* interface between Zr5Si3 and SiGe (001): r2SCAN with HSE06 band edges Schottky barrier height for electrons 0.512 eV, Schottky barrier height for holes 0.522 eV
* amorphous Ti0.6Hf0.4O2 on 4H-SiC: dielectric-dependent PBE0 (remark: a learned potential made the glass) calculated gate dielectric bandgap 4.91 eV
* rhombohedral Y2C (10-14)/cubic CaO (100) stack: r2SCAN+rVV10 (remark: this method failed a lab check: work of separation) work per unit area to separate the interface into two free surfaces 0.814 J/m²
* interface between In and InGaAs2 (001): r2SCAN with HSE06 band edges (remark: this method failed a lab check: a barrier's change between two contacts on one III–V crystal; this method failed a lab check: a barrier's change between two nitrides or other such compounds on Si or Ge) Schottky barrier height for electrons 0.0947 eV, Schottky barrier height for holes 0.424 eV
* cubic ScAl3 (100)/L-Mg2NF (100) stack, fit 3: r2SCAN+rVV10 (remark: this method failed a lab check: work of separation) work per unit area to separate the interface into two free surfaces 1.32 J/m²
* fcc Ag (100)/rock-salt ThSe (100) stack: r2SCAN+rVV10 work per unit area to separate the interface into two free surfaces 1.38 J/m², closest atomic contact across the interface 3.26 angstrom, contact potential difference Φ(film) − Φ(substrate) 1.67 eV
* Pb0.5Ba0.5SnO3/KTaO3 heterostructure grown on BaTiO3(001): a dielectric-dependent hybrid + SOC valence band discontinuity ΔEv (positive if higher in the first layer) 0.284 eV, calculated band gap Eg of the first layer 3.15 eV, calculated band gap Eg of the second layer 3.77 eV
* Zr5VC3 in C2/m, No. 12: r²SCAN volumetric mass density 6.18 g/cm^3, formation energy with respect to competing phases 172 meV/atom, cohesive energy 6.78 eV/atom, DOS at the Fermi level 0.61 per eV per atom
* rutile CoF2 (100)/orthorhombic AlTaO4 (010) stack: r2SCAN+rVV10 work per unit area to separate the interface into two free surfaces 1.68 J/m², closest atomic contact across the interface 1.78 angstrom, potential step due to the interface dipole 0.466 eV
* tetragonal CaHCl (001)/TiO2 (112) (I4_1/amd) heterointerface: r2SCAN+rVV10 with HSE06 band edges valence band discontinuity ΔEv (positive if higher in the film) 1.34 eV, conduction band discontinuity ΔEc (positive if higher in the film) 2.67 eV
* tetragonal PtS (110)/orthorhombic PbZrO3 (011) stack: r2SCAN+rVV10 work per unit area to separate the interface into two free surfaces 1.07 J/m², closest atomic contact across the interface 2.06 angstrom, potential step due to the interface dipole 0.818 eV
* monoclinic SrSiO3 (11-1)/orthorhombic TaVO5 (100) stack: r2SCAN+rVV10 work per unit area to separate the interface into two free surfaces 0.841 J/m², closest atomic contact across the interface 1.94 angstrom, potential step due to the interface dipole -0.850 eV